Simulation summary

formula	space group	system	theory	remark	result
La2Ni3Sn	P-6m2	on the lattice of La2Ni3Ge	r²SCAN+SOC	-	density of states within about 0.2 eV of the Fermi energy 0.742 states/eV per atom
ZrNbMo	P3m1	-	LDA	-	density of states within about 0.2 eV of the Fermi energy 1.119 states/eV per atom; mean Fermi velocity ⟨v_F⟩ 3.877 10⁵ m/s
orthorhombic La2Si3	Imm2, orthorhombic	-	optB88-vdW	-	density of states within about 0.2 eV of the Fermi energy 0.393 states/eV per atom
tetragonal V2SiSb3	P-4m2, tetragonal	-	HISS+SOC	-	density of states within about 0.2 eV of the Fermi energy 0.274 states/eV per atom
hexagonal Be5Ti	P6/mmm, hexagonal	-	LDA+SOC	-	density of states within about 0.2 eV of the Fermi energy 0.330 states/eV per atom
hexagonal Ru2Co	P-62m, hexagonal	-	r²SCAN+rVV10	-	density of states within about 0.2 eV of the Fermi energy 1.148 states/eV per atom
orthorhombic Ti4PdAu	Cmmm, orthorhombic	-	HSE	-	density of states within about 0.2 eV of the Fermi energy 0.408 states/eV per atom
CaPt2Ge2	I4/mmm	-	HSE	-	density of states within about 0.2 eV of the Fermi energy 0.394 states/eV per atom
trigonal Zr3S4Te2	P-3m1, trigonal	+0.5% biaxial strain in the (0001) plane	rVV10	-	density of states within about 0.2 eV of the Fermi energy 0.273 states/eV per atom; energy relative to the unstrained structure 0.392 meV/atom; avg. in-plane stress (+ = tension) 0.588 GPa
hexagonal MgNi2Zn3	P6/mmm, hexagonal	-	GGA-PBEsol	-	density of states within about 0.2 eV of the Fermi energy 0.425 states/eV per atom; VRH shear modulus G 55.45 GPa; modulus of elasticity (Hill average) 143.3 GPa; elastic stiffness constant C11 170.4 GPa; elastic stiffness constant C12 75.40 GPa; elastic stiffness constant C13 78.01 GPa
monoclinic AgGeSeS2	C2/m, monoclinic	-1.5% biaxial strain in the (001) plane	LDA	-	density of states within about 0.2 eV of the Fermi energy 0.557 states/eV per atom
WTiS2Se2	R3m	on the lattice of WSnS2Se2	rev-vdW-DF2	-	density of states within about 0.2 eV of the Fermi energy 0.425 states/eV per atom
Ga2NP	P3m1	+1.2% biaxial strain in the (10-10) plane	LDA	doubtful: the average over energy may be far from the value at the Fermi level itself, and can even change the other way	density of states within about 0.2 eV of the Fermi energy 0.087 states/eV per atom
TiCo2Ge	Fm-3m	+2% biaxial strain in the (110) plane	r²SCAN	-	density of states within about 0.2 eV of the Fermi energy 0.207 states/eV per atom; mean Fermi velocity ⟨v_F⟩ 4.305 10⁵ m/s; spin polarization near the Fermi level 99.52 %; maximum atom-resolved spin moment 1.213 μB; energy relative to the unstrained structure 11.01 meV/atom; avg. in-plane stress (+ = tension) 6.917 GPa
cubic Ca3Mg	Pm-3m, cubic	-	HSE	-	density of states within about 0.2 eV of the Fermi energy 0.892 states/eV per atom; mean Fermi velocity ⟨v_F⟩ 4.593 10⁵ m/s
Ta2CoAl3	R-3m	at 5 GPa	r²SCAN+rVV10	-	density of states within about 0.2 eV of the Fermi energy 0.730 states/eV per atom